Simulation summary

compound; space group; method; remark; ΔHf [eV per atom]
LaYAgAl; P4mm; HSE06 hybrid DFT; doubtful: it includes the strain energy of another functional's geometry; -0.41
V5Cr; P6_3/mmc; r2SCAN meta-GGA; -; 0.09
MgZnAl; P-62m; MS2; doubtful: it includes the strain energy of another functional's geometry; -0.05
CsAsS3; Immm; MS1; -; -0.59
La3AuGa3Ge2; P-62m; vdW-DF2; doubtful: it includes the strain energy of another functional's geometry; -0.52
Sc5GeSe5; C2/m; TM; doubtful: it includes the strain energy of another functional's geometry; -1.63
ordered Cs1.5K1.5As; R-3m; r2SCAN-L; doubtful: it includes the strain energy of another functional's geometry; -0.25
ordered RuAl1.5Ga0.5; C2; DFT (PBEsol); -; -0.62
In5GaP4As2; Cm; DFT (PBEsol); -; -0.22
KIrF6; R-3m; DFT-LDA; doubtful: it includes the strain energy of another functional's geometry; -2.14
VW2Pd12; I4/m; PET-OMat-S (machine-learned potential); -; -0.16
CaCuAs; P-6m2; DFT (PBEsol); -; -0.79